## Ca-Mg-Pt-Al compound CaMgPt2Al [I-4m2]
PBEsol results
density of states within about 0.2 eV of the Fermi level: 0.404 states/eV per atom